First-principles data

inverse Heusler Mn2NiGa (space group F-43m) / GGA-PBEsol (remark: doubtful) / volume: 11.7 Å³/atom
ScTaO4 (scandium tantalate) (space group Pnc2) / GGA-PBEsol / energy of formation: -3.25 eV/atom
PtSbTe (space group Pmn2_1) / HSE06 hybrid DFT / density of states within about 0.2 eV of the Fermi level: 0.433 states/eV per atom / shear modulus (Hill average): 30.12 GPa / Young's modulus (Hill average): 82.47 GPa / Poisson's ratio (Hill average): 0.369 / longitudinal speed of sound in a polycrystal: 3.814 km/s / transverse speed of sound in a polycrystal: 1.738 km/s
TaNbCu2Si4 (space group P4mm) / PET-OMAD-S (machine-learned potential) / volume: 13.8 Å³/atom